DFT results

Sr₃GeN₃ [R3̄] / Boltzmann equation in r²SCAN / coherence fraction κC/(κP + κC) at room temperature from r2SCAN BTE calculations: 5.21 % / r2SCAN Boltzmann-transport lattice thermal conductivity anisotropy (highest/lowest direction) at room temperature: 1.13 / r2SCAN BTE phonon thermal conductivity κph in the direction of poorest heat conduction at room temperature: 4.39 W m⁻¹ K⁻¹ / mean phonon Γ/ω at room temperature (r2SCAN BTE): 1.98 % / lattice thermal conductivity (κxx + κyy + κzz)/3 at room temperature in r2SCAN: 4.76 W m⁻¹ K⁻¹